DFT results

Within r2SCAN+rVV10, the reaction P-O + HCl → P-Cl + H-O of one molecule with one P-O bond in borophosphosilicate glass (BPSG) with 3 B and 2 P atoms per 14 Si atoms (Si28B6P4O75 cell) (at one 1.56 Å bond picked as typical, with the attacked P bonded to 4 O, and the leaving O to 1 P and 1 Si at an angle of 138° to the bond, at the transition state) (remark: the glass is a bond-switching model) is found to have a distance from the attacked P to the leaving O of 1.90 Å, a distance from the attacked P to the molecule's Cl of 2.46 Å, a distance from the molecule's Cl to the transferred H of 1.78 Å and a distance from the leaving O to the transferred H of 1.03 Å.